{"formula": "splitting of chemisorbed AlCl2 into adsorbed AlCl and a chlorine adatom on Al-terminated Ni2Al3(10-11)", "xc": "rev-vdW-DF2", "Al-Cl distance in the transition state (breaking bond) [Å]": 2.92, "magnitude of the transition state's imaginary frequency (rigid slab) [cm-1]": 47, "zero-point correction to the forward barrier [eV]": -0.01}
{"formula": "AlHCl* dissociation to AlH* + Cl* on the (110) face of Al-terminated D0₂₃ (ZrAl3-type) ZrAl3", "xc": "rev-vdW-DF2", "Al-Cl distance in the transition state (breaking bond) [Å]": 3.10, "magnitude of the transition state's imaginary frequency (rigid slab) [cm-1]": 72, "net Bader charge on the adsorbate in the transition state [e]": -0.88, "zero-point correction to the forward barrier [eV]": -0.04}
{"formula": "RuAl(100) surface reaction Al(CH3)2Cl* → Al(CH3)2* + Cl* (Al-terminated slab, 14.9 at./nm² of preadsorbed Al)", "case": "simulation cell of 1.07 nm² in the surface plane", "xc": "rev-vdW-DF2", "remark": "the layer is metastable", "Al-Cl distance in the transition state (breaking bond) [Å]": 3.35, "magnitude of the transition state's imaginary frequency (rigid slab) [cm-1]": 67, "net Bader charge on the adsorbate in the transition state [e]": -0.32, "zero-point correction to the forward barrier [eV]": -0.02}
{"formula": "splitting of chemisorbed Al(CH3)Cl into adsorbed Al(CH3) and a chlorine adatom on Al-terminated NiAl(100)", "xc": "rev-vdW-DF2", "Al-Cl distance in the transition state (breaking bond) [Å]": 2.99, "magnitude of the transition state's imaginary frequency (rigid slab) [cm-1]": 92, "zero-point correction to the forward barrier [eV]": -0.01}
{"formula": "decomposition of Al(CH3)2Cl* to Al(CH3)2* + Cl* over aluminum-terminated Al3Ta(110) with preadsorbed iodine (5.7 atoms/nm²)", "case": "simulation cell of 1.4 nm² in the surface plane", "xc": "rev-vdW-DF2", "remark": "the layer rearranges into a higher form than its reference, and a lower one may exist", "Al-Cl distance in the transition state (breaking bond) [Å]": 3.03, "magnitude of the transition state's imaginary frequency (rigid slab) [cm-1]": 55, "net Bader charge on the adsorbate in the transition state [e]": -0.09, "zero-point correction to the forward barrier [eV]": 0.00}
{"formula": "reaction Al(CH3)2Cl* → Al(CH3)2* + Cl* on Al-terminated θ-CuAl2(001) precovered with 2.2 dmap per nm²", "case": "1.83 nm² cell, dmap: 1-dimethylamino-2-propoxide", "xc": "rev-vdW-DF2", "remark": "the surface itself rearranges; getting through the layer probably has a higher barrier", "Al-Cl distance in the transition state (breaking bond) [Å]": 2.94, "magnitude of the transition state's imaginary frequency (rigid slab) [cm-1]": 70, "zero-point correction to the forward barrier [eV]": -0.02}